Simulation summary

Compound; Theory; Remark; E_elec(products) − E_elec(reactants) [eV]; ΔrG at 200 °C, pi = 1 bar for every gas [eV]; ΔrG at 300 °C, pi = 1 bar for every gas [eV]; ΔrG at 400 °C, pi = 1 bar for every gas [eV]
reaction of gaseous HfCl4 with 3 SiH3N(CH3)2(g) to give solid HfSi, 3 HN(CH3)2(g), 2 SiCl2(g) and 3 H2(g); r2SCAN+rVV10//rev-vdW-DF2; this method missed its lab check, putting depositions too far uphill; 4.86; 2.48; 1.98; 1.49
W deposition via WCl5(g) + 5/2 Al(CH3)3(g) → W(s) + 5/2 Al(CH3)Cl2(g) + 5/2 C2H6(g); optB88-vdW//rev-vdW-DF2; this method missed its lab check, putting depositions too far uphill; -6.16; -6.44; -6.53; -6.62